DFT results

When LaN2Sc (P4/nmm, No. 129) (NM calculation) is calculated with r2SCAN, the V/N is 16 A^3/atom.
When MnRhSn (P63/mmc, No. 194) is calculated with r2SCAN (remark: the magnetic order is undecided), the maximum local magnetic moment is 4.04 Bohr magnetons, the μ0M is 0.96 T, the unsigned degree of spin polarisation at EF is 3 % and the energy advantage of parallel spin alignment over the best alternative arrangement is 1 meV per magnetic atom.
When BaMg2P2 (P-3m1, No. 164) is calculated with HSE06, the formation energy is -1.1 eV/atom.
We ran r2SCAN on NbO8Se2Y (Cmce, No. 64) and found that its magnetization M is 0.0 Bohr magnetons per atom.
When AlAsGe2Si2 (Pmn21, No. 31) is calculated with r2SCAN+rVV10, the shear elastic modulus is 55 GPa and the E-modulus is 136 GPa.
When Co8Pt (P-31m, No. 162) is calculated with phonons alone in PBEsol, with the spins held in order, at 300 K, the electron-phonon resistivity ρe-ph at room temperature is 3.18 μΩ cm and the mean free path of conduction electrons at room temperature limited by lattice vibrations alone is 50.2 nm.
We ran phonons alone in r2SCAN, at 300 K on C12P2Y3 (P-3m1, No. 164) (spin-orbit: if heavy) and found that its resistivity due to phonon scattering at room temperature, calculated with the r2SCAN functional and any correction for spin-orbit interaction is 14.89 μΩ cm and its conduction-electron mean free path at room temperature calculated with r2SCAN plus any correction for spin-orbit interaction is 16.1 nm.
When Sc2Se4Sr (Pnma, No. 62) is calculated with r2SCAN+rVV10, the density is 4.78 g/cm3, the energy above the convex hull of competing phases is -28 meV/atom and the cohesive energy of the solid is 5.15 eV/atom.